Simulation summary

Calculations on SnSc<sub>2</sub>MgO<sub>6</sub> [R3, rhombohedral] with rigid-ion Morse (force field) yield a bulk modulus of 179 GPa. With rev-vdW-DF2, we obtain for ordered W<sub>0.5</sub>Mo<sub>0.5</sub> [Fd-3m, cubic] a bulk modulus of 289 GPa. With SevenNet-0 (machine-learned potential), we obtain for Al<sub>23</sub>Cr<sub>4</sub> [P6<sub>3</sub>/mmc, hexagonal] a bulk modulus of 90 GPa. Calculations on rutile tungsten dioxide with DFT-LDA yield a bulk modulus of 338 GPa. With r2SCAN meta-GGA, we obtain for Fe<sub>2</sub>LiB<sub>2</sub> [I4/mmm, tetragonal] a bulk modulus of 161 GPa. Calculations on CuAg<sub>2</sub>Sc<sub>3</sub> [P-3m1, trigonal] with r2SCAN meta-GGA yield a bulk modulus of 91 GPa. Calculations on Rh5Ni [Cmmm] with SevenNet-0 (machine-learned potential) yield a bulk modulus of 266 GPa. Calculations on Hf<sub>6</sub>NO [P-3, trigonal] with MACE-MPA-0 (machine-learned potential) yield a bulk modulus of 168 GPa.